Calculated properties

[r2SCAN meta-GGA] titanium iridium silicide Ti4Ir7Si6 [Im-3m], Nb substitutional on Ti (NbTi), sublattice concentration 1/8: D(E) averaged from about 0.4 eV below to about 0.4 eV above E_F = 0.741 states/eV per atom
[r2SCAN meta-GGA] Hf6CN5 [C2/m]: D(E) averaged from about 0.4 eV below to about 0.4 eV above E_F = 0.257 states/eV per atom
[HSEsol+SOC] In5AlN5As [P1], neutral In vacancy (site 3 of 5), 24-atom cell (remark: doubtful: a missing or small moment may come from starting with too little spin, or none): D(E) averaged from about 0.4 eV below to about 0.4 eV above E_F = 0.237 states/eV per atom
[HSE06 hybrid DFT] titanium manganese telluride TiMnTe4 [P-3m1], Sb substitutional on Te (SbTe) (next to 3 Ti), sublattice concentration 1/16: D(E) averaged from about 0.4 eV below to about 0.4 eV above E_F = 0.331 states/eV per atom, DOS spin polarization near E_F = 48.46 %, total spin moment m_s of the cell = 11.87 Bohr magnetons, maximum local spin moment = 4.000 Bohr magnetons